First-principles data

Within HSE06, a V_Si-3H complex near the Si3N4/Si(001) interface (Si side of interface 1, d = 1.2 Å) (remark: one site in one model; shallow levels aren't counted; a nearby site is lower; a lower state of another sort isn't counted; includes a wider rearrangement of the stack; its depth differs with its charge) is found to have a stable charge with the Fermi level at the VBM of Si of 1 e and a stable charge with the Fermi level at the CBM of Si of -1 e.

Within TASK, interstitial H near the interface of nitrided SiO2 on Si(110) (9.4 Å into the Si from interface 1, bonded to 2 Si at charge +1, bonded to 1 Si at charge -1) (remark: one site in one model; shallow levels aren't counted; its depth differs with its charge) is found to have a stable charge with the Fermi level at the VBM of Si of 1 e and a stable charge with the Fermi level at the CBM of Si of -1 e.